CuInSb (space group I4mm), constrained to the AgInSb lattice by HSE06 => density of states within about 0.2 eV of the Fermi energy 0.379 states/eV per atom